Computed values

GGA-PBEsol predicts that an O_N center (site 5 of 6) in Ga5AlN6 (P3m1, #156) (1-in-24 replacement) has a computed maximum gap around the Fermi energy of 1.764 eV and a computed energy separation between the highest filled and lowest empty states of 0.000 eV.

GGA-PBEsol predicts that perovskite KZnF3 (Pm-3m, #221) has a computed maximum gap around the Fermi energy of 4.130 eV and a computed energy separation between the highest filled and lowest empty states of 4.130 eV.

When Pd3P2S8 (P-3m1) is measured, the optical gap is 2.2 eV (approximate value). PBE0 predicts that Pd3P2S8 (P-3m1, #164) has a computed maximum gap around the Fermi energy of 3.311 eV and a computed energy separation between the highest filled and lowest empty states of 3.311 eV.

As measured, undoped LiGaS2 (Pna21) has a band gap of 4.15 eV. LDA predicts that a Li_S^{×} center (site 1 of 2) in LiGaS2 (Pna21, #33) (32 atoms per supercell) has a computed maximum gap around the Fermi energy of 1.471 eV and a computed energy separation between the highest filled and lowest empty states of 0.087 eV.